Computed values

r²SCAN+SOC gives RhNa2 in Fm-3m a magnetization M of 0.3 μ_B/atom.
DFT-PBEsol gives CuAsS2 in Pnma (remark: doubtful) an orientationally averaged electronic relative permittivity εr,∞ of 15.74, a direction-averaged lattice contribution to the thermal conductivity at 300 K of 2.788 W m⁻¹ K⁻¹, an isotropic average of the lattice thermal conductivity tensor at 300 K in the absence of isotopic disorder of 2.793 W m⁻¹ K⁻¹ and a polarization-averaged long-wavelength refractive index of 3.967.
hybrid DFT (HSE06) predicts that Mo4TiNb in Cmmm (remark: without LO-TO splitting) has a highest phonon wavenumber at q = 0 (without LO–TO splitting) of 284 cm-1.
HSE06+D3(BJ) gives WV2S5Te in Cm a theoretical energy gap of 0.0 eV.
hybrid DFT (HSE06) predicts that Hg2ZnMgS4 in I-42m (remark: without LO-TO splitting) has a highest phonon wavenumber at q = 0 (without LO–TO splitting) of 331 cm-1.
DFT-PBEsol gives Gd2Si2O7 in C2/m (5 GPa) a magnetization M of 1.3 μ_B/atom.
rev-vdW-DF2 predicts that Ir4YSr in F-43m has an electronic density of states near the Fermi level (within about 0.2 eV) of 0.922 states/eV per atom.
hybrid DFT (HSE06) predicts that AlIn3As2Sb2 in Cmm2 (uniaxially strained by +1% along [010], zero transverse strain) has a theoretical lowest direct band-gap energy E_dir of 0.440 eV, a strain energy per atom of 0.911 meV per atom and a uniaxial stress (+ tensile, − compressive) of 0.963 GPa.
hybrid DFT (HSE06) gives InGaBAlAs4 in Pm (constrained to the InGaBAlP4 lattice) a theoretical lowest direct band-gap energy E_dir of 0.745 eV.
hybrid DFT (HSE06) gives Ga2Cu2Se3S in C2 (1 GPa) (remark: without LO-TO splitting) a highest phonon wavenumber at q = 0 (without LO–TO splitting) of 342 cm-1.
DFT (r2SCAN) predicts that Ag2CO3 in P21/m (sheared by +1.5% between the [001] and [010] axes) has a lowest optical phonon frequency at Γ (imaginary shown as negative) of 16.39 cm-1.
LAK gives AgPdSrBa in Amm2 (remark: doubtful: it includes the strain energy of another functional's geometry) a ΔEf of -0.4 eV per atom.
SCAN+rVV10 predicts that SnLu2Se in R-3m (remark: doubtful: it includes the strain energy of another functional's geometry) has a ΔEf of -1.2 eV per atom.
DFT-PBEsol predicts that InSe in I4/mmm (remark: without LO-TO splitting) has a highest phonon wavenumber at q = 0 (without LO–TO splitting) of 181 cm-1. Experimentally, InSe (γ (3R), R3m) has a highest zone-centre phonon of 225 cm⁻¹ (single crystal, A1 nonpolar mode, Raman scattering).
DFT-PBEsol gives Sn4Cu3 in C2/m (constrained to the Au3Sn4 lattice) (remark: without LO-TO splitting) a highest phonon wavenumber at q = 0 (without LO–TO splitting) of 133 cm-1.
DFT-PBEsol gives YLa2Sc in I-4m2 an average volume per atom of 31 Å3/atom.